Computed values

Within ωB97M-V//PBE0-D3(BJ), the gas-phase reaction Li(OtBu) → Li + OtBu (remark: not checked against measurements) is found to have a bond dissociation enthalpy at 298 K of 383.6 kJ mol⁻¹, a Gibbs free energy of reaction at 298 K and 1 bar of 346 kJ mol⁻¹, a Gibbs free energy of reaction at 500 K and 1 bar of 320 kJ mol⁻¹ and a Gibbs free energy of reaction at 700 K and 1 bar of 294 kJ mol⁻¹.

Rh_{Al} in sapphire (aluminum oxide) (charge state 0, defect concentration 1×10²⁰ cm⁻³, orientational average) was studied in PBEsol (partly with r²SCAN force constants) + T-matrix and Boltzmann transport (remark: the same calculation in r2SCAN missed its lab check), where its lattice thermal conductivity suppression (1 − κ_L/κ_L,0) at 300 K equals 20 % and its increase in inverse thermal conductivity at 300 K equals 6.7 m K/kW.

Cl bound to a monovacancy in iridium (Fm-3m, #225) (Cl coordination: 9 Ir, incl. E_f(vacancy), Cl source: Cl2 gas) was studied in DFT-r2SCAN (remark: not checked against measurements), where its solution energy E_sol excluding zero-point energy equals 4.39 eV and its ZPE-corrected solution energy equals 4.42 eV.

Within r²SCAN+rVV10, a surface N atom (bonded to 5 Ti, and to Si of the adsorbate; level with the adsorbate-free surface's top heavy atom) beside intact adsorbed Si2H6 on bare (100) face of TiN (0.86 nm⁻² coverage) is found to have a smallest bond length d(N–Ti) of 2.14 angstrom, a d_max(N–Ti) of 2.25 angstrom and a substrate–adsorbate bond distance d(N–Si) of 1.75 angstrom.

Within scalar-relativistic MP2, a free pair of neutral helium and rubidium atoms (lowest-energy state found, with respect to the isolated atoms) (remark: not checked against measurements) is found to have an interaction energy at a separation of 2.2 Å of 0.490 eV, an interaction energy at a separation of 2.4 Å of 0.294 eV, an interaction energy at a separation of 2.6 Å of 0.195 eV, an interaction energy at a separation of 2.8 Å of 0.141 eV, an interaction energy at a separation of 3 Å of 0.108 eV and an interaction energy at a separation of 3.25 Å of 0.078 eV.

Within optB88-vdW//rev-vdW-DF2, CHCHO(a) → C2H2(a) + O(a) on the Pt(111) facet (remark: not checked against measurements) is found to have a reaction energy for separately adsorbed reactants and products of 0.48 eV.

Within r²SCAN+rVV10, the etch step (*O)SiF3 + HBr(g) → *OH + SiBrF3(g) (HBr breaking the last Si-O back bond; once the site has reacted with 1 HF) on α-quartz SiO2(0001) slab at a geminal hydroxyl coverage of 9.7 OH/nm² (periodic slab with a lateral area of 1.44 nm²) is found to have a highest occupied energy level of the slab relative to vacuum after the reaction step and removal of any gaseous product of -8.12 eV, a lowest unoccupied eigenvalue of the reacted slab, referenced to the vacuum level, with no gas-phase products present of -1.88 eV and a change in perpendicular dipole moment per cell from the starting surface to the end of the step (positive towards the vacuum, any evolved gas removed) of 0.05 e Å.

the gas-phase insertion Pt(CH3)2(cod) + SiCl2 → Pt(SiCl2CH3)(CH3)(cod) (cod: 1,5-cyclooctadiene) was studied in ωB97X-D3(BJ), where its charge on the platinum centre in the product by Hirshfeld partitioning equals 0.25 e and its charge on the silicon centre in the product by Hirshfeld partitioning equals 0.21 e.

Within LAK on r²SCAN geometries, bulk GaAs (F-43m) in which 3.7% of the gallium sites are occupied by cadmium (impurity density 8.1×10²⁰ cm⁻³) (periodic charge-neutral doping, pristine r2SCAN lattice constants, SOC not included) (remark: the same calculation in HSE06 missed its lab check) is found to have a computed host band gap change from the same number of free holes alone (jellium countercharge, no dopant atoms) of 0.000 eV, a blue shift of the absorption edge of the undoped host at the same hole concentration in jellium of 0.453 eV, a m*_h,opt of the undoped host at matched carrier density with jellium compensation of 0.433 m_e and an unscreened plasma energy of the pristine host with as many holes and a uniform compensating background charge of 1.61 eV.

Within DFT-PBEsol, h-BN-like Al0.67Sc0.33N with 8.33% Ga substitution on the cation sublattice, layers constrained to be planar (pinned to the wurtzite polymorph's (0001) surface mesh, biaxial in-plane strain of +3%, cation disorder from a single Al28Sc16Ga4N48 SQS) (remark: not checked against measurements) is found to have a relative energy with respect to the wurtzite film of 53.3 meV per formula unit.

Cu on Ta's site in B-Ta2O5 (C2/c) was studied in r²SCAN with HSE06 band edges (remark: this method missed its lab check on levels), where its zero-phonon line for electron capture in charge state -2 equals 2.44 eV, its lattice relaxation energy for electron capture by the -2 charge state equals 0.86 eV, its average phonon energy for electron capture in charge state -2 equals 79 meV, its S (Huang–Rhys, lower bound) for e⁻ capture at q = -2 equals 10.8, its classical ΔE_b for nonradiative electron capture at charge -2 equals 0.73 eV and its emission linewidth at 300 K for electron capture by the -2 charge state equals 0.64 eV.

CH3C(CH2)OH(a) → CH3C(CH)OH(a) + H(a) on the Ni(111) facet was studied in rev-vdW-DF2, where its length of the breaking C-H bond in the transition state equals 1.71 angstrom, its magnitude of the TS imaginary frequency with the slab atoms held fixed equals 806 cm⁻¹, its q_ads(TS), net Bader charge equals -0.33 e and its ΔE_ZPE‡ for the forward reaction equals -0.12 eV.

the O-site N dopant in amorphous InGaZnO (In/Ga/Zn = 1/1/4) (at an O position whose bonds measured 1.84 and 1.88 Å to Ga and 2.02 and 2.25 Å to Zn before the defect was created) was studied in DD-PBE0 (remark: a learned potential made the glass; not checked against measurements, and a related check on crystals missed; one site in one model; includes a lasting rearrangement of the glass), where its (−/+) CTL below the CBM equals 1.09 eV and its (−/+) CTL above the VBM equals 2.17 eV.

Within r²SCAN on HSE06 geometries, the (N_{O} + N_{O}) complex in m-hafnia (charge +2, spin 1, on the O site with 3 Hf at a mean 2.08 Å and the O site with 3 Hf at a mean 2.08 Å, about C1 symmetry, nucleus: N with 1 N at 1.27 Å and 2 Hf at 2.22 to 2.26 Å, part of the defect and with the most spin) is found to have an atomic spin population (Voronoi partitioning) of 0.845 electrons.

The band of the O-H stretch of hydrogen-bonded OH2 bonded to Ga (the highest in wavenumber of 5 such; one mode per cell) on GaN(0001), with OH on three in four of the top Ga atoms and H2O on the rest (1.0 nm² cell) was studied in DFT-PBEsol (remark: the slab has an unscreened polarization field), where its ⟨d⟩ of the stretching bonds equals 1.025 angstrom.

electron-impact ion-pair formation of I⁺ and H⁻ from gas-phase HI was studied in B2GP-PLYP-D3(BJ)//ωB97X-D3(BJ) (remark: not checked against measurements), where its 0 K thermochemical threshold energy equals 12.62 eV.